DFT results

silicon-doped, cation-deficient Zn0.67Mg0.33O, hexagonal BN-like polymorph with planarity enforced, 2.08% dopant and 2.08% compensating vacancies on cation sites, stress-free, one quasi-random Zn30Mg16SiO48 cell
functional: r2SCAN+rVV10
effective coordination number of Zn: 4.5
mean bond length of Zn: 2.029 Å
effective coordination number of Mg: 4.8
mean bond length of Mg: 2.027 Å
effective coordination number of Si: 4.5
mean bond length of Si: 1.729 Å

cubic zinc-blende ZnO with Ge substituted on 2.08% of the cation sites and 2.08% of the cation sites left vacant for charge compensation, stress-free, one quasi-random Zn46GeO48 cell
functional: r2SCAN+rVV10
effective coordination number of Zn: 4.0
mean bond length of Zn: 1.963 Å
effective coordination number of Ge: 4.0
mean bond length of Ge: 1.774 Å
effective coordination number of O: 3.9
mean bond length of O: 1.956 Å

perovskite-type SrZrO3 co-doped on the Zr sublattice with 1 Zn and 2 Ta per 8 formula units, lowest arrangement found, stress-free, space group P-1
functional: r2SCAN+rVV10
remark: not checked against measurements
effective coordination number of Zn: 5.9
largest displacement of Zn from its ideal site: 0.00 Å
mean bond length of Ta: 1.987 Å
shortest bond of Ta: 1.949 Å
effective coordination number of Ta: 6
largest displacement of Ta from its ideal site: 0.00 Å

zinc and molybdenum co-doped ZrO2, monoclinic P21/c polymorph, 6.25% and 6.25% of cation sites respectively, stress-free, one quasi-random Zr28Zn2Mo2O64 cell
functional: r2SCAN+rVV10
effective coordination number of Zn: 4.8
mean bond length of Zn: 2.067 Å
effective coordination number of Zr: 6.6
mean bond length of Zr: 2.137 Å
effective coordination number of Mo: 5.9
mean bond length of Mo: 1.952 Å